First-principles data

Formula, Case, Functional, Remark, Result
ligand substitution reaction [Ga(H₂O)₆]³⁺ + N₂H₄ → [Ga(N₂H₅)(OH)(H₂O)₄]³⁺ + H₂O in water, "ligand, in any protonation state: hydrazine", DLPNO-CCSD(T)/CBS//B3LYP-D4 plus ωB97M-V/SMD solvation with no outer waters, the same calculation in ωB97M-V/SMD missed its lab check; the method's mean absolute error on like measurements is 9.5 log units, log10 of the stability constant at 25 °C 8.0
ligand substitution reaction [In(NH₃)(H₂O)₅]³⁺ + NH₃ → [In(NH₃)₂(H₂O)₄]³⁺ + H₂O in water, -, ωB97M-V/SMD//B3LYP-D4 with no outer waters, this method missed its lab check; the method's mean absolute error on like measurements is 8.1 log units, log10 of the stability constant at 25 °C 6.1; standard reaction Gibbs energy at 25 °C -34.9 kJ mol⁻¹